Q: What does r²SCAN, with a core hole give for P1 Pt1 Zr1 [P-6m2] (element: Pt)?
A: The average Pt 4f7/2 binding energy (core-hole method) is 72.76 eV and the largest Pt 4f7/2 core-level shift between any two sites is 0.00 eV.

Task: estimate the r2SCAN meta-GGA result for yttrium metaborate (YB3O6) [P-6c2].
Answer: high-frequency dielectric constant 2.25, lowest optical phonon frequency at Γ -41 cm⁻¹ and ω_max(Γ) with LO–TO splitting 1535 cm⁻¹

Task: estimate the r²SCAN+rVV10 result for AgO [Cccm].
Answer: mass density 7.43 g/cm^3, energy above the convex hull of competing phases 14 meV per atom, cohesive energy (E_coh) 3.18 eV per atom and density of states at the Fermi level 0.49 per eV per atom
Experiment gives AgO (P21/c) a density of 7.483 g/cm³ (298 K).

Q: What does r2SCAN meta-GGA give for C3 Pd1 Sr2 [P-3m1]?
A: The E_f is -0.3 eV per atom.